Formula & Symmetry & Functional & Remark & Result & measured \\
\hline
Cs3RbAuBr3 & Amm2 & DFT-PBEsol & doubtful & hole mass (harmonic mean over directions) 2.047 m_e & - \\
orthorhombic Y2ScInN4 & Cmmm, No. 65 & v2-sregTM & - & hole mass (harmonic mean over directions) 0.402 m_e & - \\
monoclinic AuGaS2 & Cc, No. 9 & mTASK & - & hole mass (harmonic mean over directions) 0.450 m_e & - \\
rhombohedral Ca2Y4SO7 & R3m, No. 160 & DFT-PBEsol & doubtful & hole mass (harmonic mean over directions) 1.423 m_e & - \\
CaLa2TiO6 & R3 & DFT-PBEsol & doubtful & hole mass (harmonic mean over directions) 2.345 m_e & - \\
tetragonal AuAlSe2 & P4_2/m, No. 84 & DFT (r2SCAN) & - & hole mass (harmonic mean over directions) 0.714 m_e; shear modulus (Hill average) 7.35 GPa; Young's modulus (Hill average) 18.48 GPa; elastic constant C11 16.44 GPa; elastic constant C12 5.02 GPa & - \\
tetragonal Si3GeSn2 & I-4m2, No. 119 & r2SCAN+SOC & - & hole mass (harmonic mean over directions) 0.115 m_e & - \\
BaCdO2 & P3121 & hybrid DFT (HSE06) & doubtful & hole mass (harmonic mean over directions) 3.677 m_e & - \\
rhombohedral KSnAs & R3m, No. 160 & DFT (LDA) & - & hole mass (harmonic mean over directions) 0.279 m_e & - \\
rhombohedral Mg3BeS4 & R-3m, No. 166 & DFT-PBEsol & doubtful & hole mass (harmonic mean over directions) 0.561 m_e & - \\
trigonal MgZn5S5Se & P3m1, No. 156 & PBEsol+D3 & - & hole mass (harmonic mean over directions) 0.438 m_e & - \\
CuAu-ordered CuInS2 & P-4m2 & DFT (r2SCAN) & - & hole mass (harmonic mean over directions) 0.235 m_e; shear modulus (Hill average) 27.40 GPa; Young's modulus (Hill average) 73.20 GPa; elastic constant C11 125.5 GPa; elastic constant C12 38.24 GPa & CuInS2 (roquesite, I-42d): hole mass = 1.3 m_e (Hall effect) \\
orthorhombic Ga5P3Se3 & Pmm2, No. 25 & optB88-vdW & - & hole mass (harmonic mean over directions) 0.500 m_e & - \\
monoclinic AcLaTl2Se4 & P2/m, No. 10 & DFT (r2SCAN) & - & hole mass (harmonic mean over directions) 0.354 m_e & - \\
MgZnSe2 & Pmn21 & DFT-PBEsol & - & hole mass (harmonic mean over directions) 0.402 m_e; shear modulus (Hill average) 15.99 GPa; Young's modulus (Hill average) 40.40 GPa; Poisson's ratio (Hill average) 0.263; longitudinal speed of sound in a polycrystal 3.463 km/s & - \\
cubic CaSrMgMoO6 & F-43m, No. 216 & MS0 & doubtful & hole mass (harmonic mean over directions) 1.337 m_e & - \\
monoclinic AuCdAlS3 & Cm, No. 8 & TASK & doubtful & hole mass (harmonic mean over directions) 0.594 m_e & - \\
tetragonal YSbV2O8 & I-4m2, No. 119 & rev-vdW-DF2+U & - & hole mass (harmonic mean over directions) 1.617 m_e & - \\
tetragonal BaCaLaNbO6 & I-4, No. 82 & DFT (r2SCAN) & doubtful & hole mass (harmonic mean over directions) 2.582 m_e & - \\
triclinic Cu2ScInS3Te & P1, No. 1 & HISS & - & hole mass (harmonic mean over directions) 0.881 m_e & - \\
BaMg3S4 & P63/mmc & DFT (r2SCAN) & - & hole mass (harmonic mean over directions) 0.503 m_e & - \\
tetragonal SnGe3Si6 & I-4m2, No. 119 & MGGAC & - & hole mass (harmonic mean over directions) 0.218 m_e & - \\
Al5As4Sb & R3m & optB86b-vdW & - & hole mass (harmonic mean over directions) 0.275 m_e & - \\
triclinic Cs3KH4O4 & P1, No. 1 & DFT (r2SCAN) & doubtful & hole mass (harmonic mean over directions) 2.250 m_e & - \\